{"compound": "Ni5Co2Fe3", "space_group": "P3m1", "method": "MACE-MPA-0 (machine-learned potential)", "enthalpy of formation [eV atom⁻¹]": 0.0}
{"compound": "Ni2Fe3", "space_group": "P4/mmm", "method": "DFT (LDA)", "average volume per atom [Å³/atom]": 10}